Calculated properties

compound; case; method; remark; EB(Cl 2p3/2) (adsorbate-free surface E_vac = 0, calibrated to one experimental line) [eV]
hydrogen-passivated Si(100)-2×1 surface with a single H on every dimer atom; "Cl atom (in Cl2OV; bonded to V; one of 2 alike) of the adsorbed product of the step Si-H* + VOCl3 → Si-VOCl2* + HCl, coverage 0.85 per nm²"; HSE06 ΔSCF on r2SCAN+rVV10 geometries; "its lab check passed, but had no case like this; the product may have lower forms; less sure, as electrons probably drifted into a level that the hole pulls down"; 203.73
HfO2 (amorphous, 6.7 surface F per nm²); "Cl atom (in Cl5Si2; bonded to Si, and to Hf of the surface) of reacted Si2Cl6 (split into Cl5FSi2 (with F from the slab, on Hf) and Cl (on Hf)), coverage 0.84 per nm²"; r2SCAN ΔSCF on r2SCAN+rVV10 geometries; "its lab check passed, but had no case like this; one small patch, and a learned potential made the glass; the surface is metastable, as it has a lower form; other products may be lower"; 206.51
C-type (bixbyite) In2O3(111) without adsorbates; "Cl atom (in Cl2HSi; bonded to Si; Cl-Si 2.02 Å) of reacted SiHCl3 (split into Cl2HSi (on O) and Cl (on In)), coverage 0.56 per nm²"; r2SCAN ΔSCF on r2SCAN+rVV10 geometries; "its lab check passed, but had no case like this; other products may be lower"; 205.67
α-cristobalite SiO2(101) surface with 4.9 F atoms per nm²; "Cl atom (bonded to Ta; Cl-Ta 2.32 Å; one of 4 alike) of intact adsorbed TaCl5, coverage 0.61 per nm²"; HSE06 ΔSCF on r2SCAN+rVV10 geometries; its lab check passed, but had no case like this; 205.09